Compound, System, Method, Shortest bond from adsorbate Ru to surface Ru [Å], Shortest bond from adsorbate H to surface Ru [Å], Shortest bond from adsorbate O to surface Ru [Å], Shortest bond from adsorbate C to surface Ru [Å], Longest C-H bond length within the adsorbate [Å], Longest C-C bond length within the adsorbate [Å]
Ru(acac)2(CO)2 adsorbed on Ru(0001) precovered with 5.7 CO per nm², "1.59 nm² cell, acac: acetylacetonate", rev-vdW-DF2, 2.92, 1.93, 2.08, 1.94, 1.16, 1.50